We ran PBEsol on cubic InZnLaCa (F-43m, #216) and found that its D(E) averaged from about 0.4 eV below to about 0.4 eV above EF is 0.620 states/eV per atom.
When an As(N) center (next to 5 Ta) in trigonal MoTa5N6 (P31m, #157) (1 in 18) is calculated with SOGGA, the D(E) averaged from about 0.4 eV below to about 0.4 eV above EF is 0.325 states/eV per atom.
When cubic Pb2Cu (Fm-3m, #225) is calculated with PBEsol+D3 (remark: doubtful), the D(E) averaged from about 0.4 eV below to about 0.4 eV above EF is 0.593 states/eV per atom.
We ran r²SCAN on a neutral H(i) center in rhombohedral Ni2IrSc4 (R-3m, #166) (28-atom cell) and found that its D(E) averaged from about 0.4 eV below to about 0.4 eV above EF is 0.520 states/eV per atom.
We ran PBEsol on a Fe(Rh) center (site 4 of 5) in trigonal Rh5Ru7 (P3m1, #156) (20% Fe) and found that its D(E) averaged from about 0.4 eV below to about 0.4 eV above EF is 1.019 states/eV per atom, its degree of spin polarisation around EF is 1.98 %, its cell spin magnetic moment is 1.385 μB and its maximum site-projected spin moment is 1.717 μB.
We ran HSE06 on a Li(Ag) center (site 2 of 2) in trigonal Cu2AgCo2 (P3m1, #156) (25% Li) and found that its D(E) averaged from about 0.4 eV below to about 0.4 eV above EF is 0.309 states/eV per atom, its degree of spin polarisation around EF is -26.43 %, its cell spin magnetic moment is 16.02 μB and its maximum site-projected spin moment is 2.184 μB.
We ran LDA on trigonal CV2 (P-3m1, #164) and found that its D(E) averaged from about 0.4 eV below to about 0.4 eV above EF is 0.659 states/eV per atom.
When Ge substituting for As in Ag3AsSe4 (P-43m) (1 in 4) is calculated with HISS, the D(E) averaged from about 0.4 eV below to about 0.4 eV above EF is 0.364 states/eV per atom.
When a neutral B(i) center in trigonal PdZrMg (P31m, #157) (27-atom cell) is calculated with SCAN+rVV10 (remark: doubtful: the average over energy may be far from the value at the Fermi level itself, and can even change the other way), the D(E) averaged from about 0.4 eV below to about 0.4 eV above EF is 0.708 states/eV per atom.
When an As(Sb) center (site 1 of 2) in tetragonal BiSc8Sb5 (I-4, #82) (1 in 10) is calculated with MS2, the D(E) averaged from about 0.4 eV below to about 0.4 eV above EF is 0.929 states/eV per atom.
When ZrTa4C5 (I4/mmm) is calculated with r2SCAN-L, the D(E) averaged from about 0.4 eV below to about 0.4 eV above EF is 0.300 states/eV per atom.
When an As(Bi) center (site 1 of 2) in monoclinic BiBaO3 (C2/m, #12) (25% As) is calculated with PBEsol, the D(E) averaged from about 0.4 eV below to about 0.4 eV above EF is 0.018 states/eV per atom.
We ran PBEsol on Ti substituting for Hf in HfPtNiZn (F-43m) (25% Ti) and found that its D(E) averaged from about 0.4 eV below to about 0.4 eV above EF is 0.617 states/eV per atom.
We ran r2SCAN+rVV10 on orthorhombic Ni2MgO4 (Cmcm, #63) and found that its D(E) averaged from about 0.4 eV below to about 0.4 eV above EF is 0.217 states/eV per atom, its degree of spin polarisation around EF is 97.97 % and its maximum site-projected spin moment is 0.947 μB.
When a Cu(Zr) center (6-fold site) in hexagonal ZrO (P-62m, #189) (1 in 18) is calculated with r²SCAN, the D(E) averaged from about 0.4 eV below to about 0.4 eV above EF is 0.232 states/eV per atom.
We ran PBEsol on a Na(Sr) center in cubic Ca7Sr (Fm-3m, #225) (1 in 4) and found that its D(E) averaged from about 0.4 eV below to about 0.4 eV above EF is 1.203 states/eV per atom.
We ran LDA on tetragonal Mg5Si3 (I4/mcm, #140) and found that its D(E) averaged from about 0.4 eV below to about 0.4 eV above EF is 0.329 states/eV per atom.
We ran PBEsol on Co substituting for Ni in SrNi2Zn3 (P6/mmm) (1 in 12) and found that its D(E) averaged from about 0.4 eV below to about 0.4 eV above EF is 0.524 states/eV per atom.
When tetragonal Al5Sc4Ba (P4/mmm, #123) is calculated with PBEsol, the D(E) averaged from about 0.4 eV below to about 0.4 eV above EF is 0.605 states/eV per atom.
When a Ga(In) center in tetragonal AlInScY (P4mm, #99) (1 in 8) is calculated with HSE06, the D(E) averaged from about 0.4 eV below to about 0.4 eV above EF is 0.438 states/eV per atom.
When neutral vanadium on the zirconium site in rhombohedral Co3VZr2 (R-3m, #166) (24-atom cell) is calculated with r²SCAN, the D(E) averaged from about 0.4 eV below to about 0.4 eV above EF is 0.897 states/eV per atom, the degree of spin polarisation around EF is 4.05 %, the cell spin magnetic moment is 2.812 μB and the maximum site-projected spin moment is 1.900 μB.
When cubic V4NbTi (F-43m, #216) is calculated with r²SCAN, the D(E) averaged from about 0.4 eV below to about 0.4 eV above EF is 1.662 states/eV per atom.
When triclinic Pd3VHfTe10 (P1, #1) is calculated with mTASK, the D(E) averaged from about 0.4 eV below to about 0.4 eV above EF is 0.379 states/eV per atom, the degree of spin polarisation around EF is 8.67 % and the maximum site-projected spin moment is 2.100 μB.
When a Ti(Sc) center (next to 3 As, 3 Ga and 2 Sc) in hexagonal Ga3Sc10As3 (P-62m, #189) (5% Ti) is calculated with HSE06 (remark: doubtful: the average over energy may be far from the value at the Fermi level itself, and can even change the other way), the D(E) averaged from about 0.4 eV below to about 0.4 eV above EF is 0.463 states/eV per atom.